Computed values

formula & space group & functional & total magnetic moment per atom [μ_B/atom] \\
\hline
Fe$_3$Co$_2$ & P$\bar{3}$m1, #164 & DFT (LDA) & 2.20 \\